Calculated properties

| compound | space group | system | functional | remark | result |
|---|---|---|---|---|---|
| Sn2Si5C | I-4, no. 82 | +2.4% biaxial strain in the (001) plane | PBEsol | - | energy difference ΔE with respect to the unstrained lattice 9.342 meV atom⁻¹; average in-plane stress (tensile positive) 3.016 GPa |
| C2H6N10S2 | P-1, no. 2 | +0.5% biaxial strain in the (001) plane | r²SCAN+D3(BJ) | - | energy difference ΔE with respect to the unstrained lattice 0.071 meV atom⁻¹; average in-plane stress (tensile positive) 0.233 GPa |
| Sn4AgMgBa4 | Cm, no. 8 | +6.75% shear strain between [100] and [010] | MACE-MPA-0 (machine-learned potential) | - | energy difference ΔE with respect to the unstrained lattice 7.952 meV atom⁻¹; shear stress 1.062 GPa |
| IrLaAs | I41md, no. 109 | -3% uniaxial strain along [100] | MACE-MPA-0 (machine-learned potential) | - | energy difference ΔE with respect to the unstrained lattice 4.586 meV atom⁻¹; tension-positive uniaxial stress -2.208 GPa |
| IrRe3 | Pm-3m, no. 221 | +2% biaxial strain in the (001) plane | PET-OMat-S (machine-learned potential) | - | energy difference ΔE with respect to the unstrained lattice 16.86 meV atom⁻¹; average in-plane stress (tensile positive) 9.127 GPa |
| RhHfP | Pnma, no. 62 | -1.5% biaxial strain in the (001) plane | SevenNet-0 (machine-learned potential) | - | energy difference ΔE with respect to the unstrained lattice 2.824 meV atom⁻¹; average in-plane stress (tensile positive) -1.975 GPa |
| B2 IrAl | Pm-3m | -0.75% uniaxial strain along [001] | PBEsol | - | energy difference ΔE with respect to the unstrained lattice 0.773 meV atom⁻¹; tension-positive uniaxial stress -2.228 GPa |
| CdGa4Sb4Se | R3m | +0.8% biaxial strain in the (0001) plane | r2SCAN | - | energy difference ΔE with respect to the unstrained lattice 1.203 meV atom⁻¹; average in-plane stress (tensile positive) 0.920 GPa |
| WTaS2Te2 | P3m1, no. 156 | -2.4% biaxial strain in the (0001) plane | rev-vdW-DF2 | - | energy difference ΔE with respect to the unstrained lattice 12.09 meV atom⁻¹; average in-plane stress (tensile positive) -3.712 GPa |
| BaSrAl4S8 | C222 | -2% biaxial strain in the (100) plane | PET-MAD-S 1.6 (machine-learned potential) | - | energy difference ΔE with respect to the unstrained lattice 5.008 meV atom⁻¹; average in-plane stress (tensile positive) -1.677 GPa |
| NiBaF6 | R-3m, no. 166 | +4.5% biaxial strain in the (0001) plane, other dimensions held | SevenNet-l3i5 (machine-learned potential) | - | energy difference ΔE with respect to the unstrained lattice 16.83 meV atom⁻¹; average in-plane stress (tensile positive) 3.652 GPa |
| rhombohedral graphite (C) | R-3m, no. 166 | +2.4% uniaxial strain along [1-100], other dimensions held | LDA | - | energy difference ΔE with respect to the unstrained lattice 16.24 meV atom⁻¹; tension-positive uniaxial stress 24.80 GPa |
| NiNbGe | Pnma, no. 62 | +2% biaxial strain in the (001) plane | PET-MAD-S 1.6 (machine-learned potential) | - | energy difference ΔE with respect to the unstrained lattice 9.760 meV atom⁻¹; average in-plane stress (tensile positive) 5.409 GPa |
| WPt4 | I4/m | +2.4% biaxial strain in the (110) plane | EAM (force field) | - | energy difference ΔE with respect to the unstrained lattice 7.292 meV atom⁻¹; average in-plane stress (tensile positive) 2.566 GPa |
| Zr2SnTiTe8 | C2/m | +3% biaxial strain in the (001) plane | r²SCAN+D3(BJ) | doubtful | energy difference ΔE with respect to the unstrained lattice 11.09 meV atom⁻¹ |
| LiLa2TaO6 | P21/c | +1.2% shear strain between [100] and [010] | r²SCAN+SOC | - | energy difference ΔE with respect to the unstrained lattice 0.282 meV atom⁻¹; shear stress 0.582 GPa |